Computed values

monoclinic AgCuF3 (C2/c, #15) / r²SCAN / max. atomic moment 0.74 μ_B / magnetization 0.00 T
GdScBe2Si2 (P-6m2) / r²SCAN / max. atomic moment 7.17 μ_B / magnetization 0.90 T / absolute spin polarisation at the Fermi level 8 % / min(E_non-FM) − EFM 24 meV per magnetic atom
orthorhombic MgMn2CrN4 (Pmn21, #31) / r²SCAN / max. atomic moment 3.55 μ_B / magnetization 0.00 T / min(E_non-FM) − EFM -75 meV per magnetic atom
quaternary Heusler VFeCoAl (F-43m) / r²SCAN / max. atomic moment 1.51 μ_B / magnetization 0.00 T / absolute spin polarisation at the Fermi level 0.0 % / min(E_non-FM) − EFM -77 meV per magnetic atom
trigonal Cu2CoF9 (P-3m1, #164) / r2SCAN+U / max. atomic moment 3.02 μ_B / magnetization 0.00 T
orthorhombic KNp2Se6 (Immm, #71) / r2SCAN+rVV10 / max. atomic moment 3.43 μ_B / absolute spin polarisation at the Fermi level 100 %
hexagonal La5Sb3 (P63/mcm, #193) / r2SCAN+rVV10 (remark: the magnetic order is undecided) / max. atomic moment 0.29 μ_B / magnetization 0.07 T / absolute spin polarisation at the Fermi level 16 % / min(E_non-FM) − EFM 1 meV per magnetic atom
orthorhombic K2CrO2 (Immm, #71) / r²SCAN / max. atomic moment 2.86 μ_B / magnetization 0.00 T / min(E_non-FM) − EFM -22 meV per magnetic atom
CrCl2 (C2/m) / r2SCAN+U+rVV10 / max. atomic moment 3.45 μ_B / magnetization 0.00 T / min(E_non-FM) − EFM -11.3 meV per magnetic atom; vs experiment: CrCl2 (distorted rutile, Pnnm): ordered moment = 3.86 μB (for Cr)
orthorhombic NiVO3 (Cmcm, #63) / r2SCAN+U / max. atomic moment 1.64 μ_B / magnetization 0.00 T / min(E_non-FM) − EFM -5 meV per magnetic atom
orthorhombic LiRh2OsO6 (Pmn21, #31) / r²SCAN / max. atomic moment 0.46 μ_B / magnetization 0.11 T / absolute spin polarisation at the Fermi level 99 % / min(E_non-FM) − EFM 12 meV per magnetic atom
Ni2Mn5O12 (P-1) / GGA-PBE / max. atomic moment 2.37 μ_B / magnetization 0.67 T / min(E_non-FM) − EFM -117.1 meV per magnetic atom
cubic La2MnI (Fd-3m, #227) / GGA-PBE / max. atomic moment 3.08 μ_B / magnetization 0.23 T / absolute spin polarisation at the Fermi level 6 % / min(E_non-FM) − EFM 15 meV per magnetic atom
tetragonal Tl2MoCl6 (I4/mmm, #139) / r2SCAN+U+rVV10 / max. atomic moment 1.42 μ_B / magnetization 0.00 T / min(E_non-FM) − EFM -5 meV per magnetic atom
tetragonal Sr2FeRuO6 (I4/m, #87) / GGA-PBE / max. atomic moment 3.58 μ_B / magnetization 0.00 T / min(E_non-FM) − EFM -102 meV per magnetic atom
cubic MnBe2 (Fd-3m, #227) / GGA-PBE / max. atomic moment 1.35 μ_B / magnetization 0.00 T / absolute spin polarisation at the Fermi level 0.0 % / min(E_non-FM) − EFM -1 meV per magnetic atom
tetragonal KLiMnS2 (I-4m2, #119) / r²SCAN / max. atomic moment 4.05 μ_B / magnetization 0.00 T / min(E_non-FM) − EFM -150 meV per magnetic atom
monoclinic KLaTaMoO6 (C2/c, #15) / r²SCAN / max. atomic moment 1.47 μ_B / magnetization 0.00 T / min(E_non-FM) − EFM -100.7 meV per magnetic atom
Fe2ZrBr10 (C2/m) / r2SCAN+rVV10 / max. atomic moment 3.91 μ_B / magnetization 0.00 T / min(E_non-FM) − EFM -8 meV per magnetic atom
Na4CuO4 (Cmcm) / r²SCAN / max. atomic moment 1.07 μ_B / magnetization 0.00 T / min(E_non-FM) − EFM -18 meV per magnetic atom
monoclinic Rb2Fe3Te4 (P2, #3) / r2SCAN+rVV10 / max. atomic moment 3.34 μ_B / magnetization 0.00 T / min(E_non-FM) − EFM -139.1 meV per magnetic atom
cubic Fe2CoRh (Fm-3m, #225) / r²SCAN / max. atomic moment 3.28 μ_B / magnetization 2.15 T / absolute spin polarisation at the Fermi level 58 % / min(E_non-FM) − EFM 252 meV per magnetic atom
tetragonal CsMn2SbO (I4mm, #107) / r2SCAN+rVV10 / max. atomic moment 3.64 μ_B / magnetization 0.00 T / absolute spin polarisation at the Fermi level 0.0 % / min(E_non-FM) − EFM -362 meV per magnetic atom
CaCo2Sb2 (P4/nmm) / GGA-PBE / max. atomic moment 0.76 μ_B / magnetization 0.00 T / absolute spin polarisation at the Fermi level 0.0 % / min(E_non-FM) − EFM -1 meV per magnetic atom